Calculated properties

crystal, space group, method, result
Zr6Sb2P, P-62m, r2SCAN, unscreened plasma energy of free electrons 2.31 eV; least unscreened plasma energy over polarisations 2.22 eV; lowest plasmon 17.63 eV; plasmonic quality −ε1/ε2 at 633 nm 0.16; sunlight absorbed by an opaque piece 44 %; daylight through a 10 nm film 25 %
TiTaNb, #156, r2SCAN, "sizes of spin moments (with spin-orbit coupling, Ti) 0.33 μB"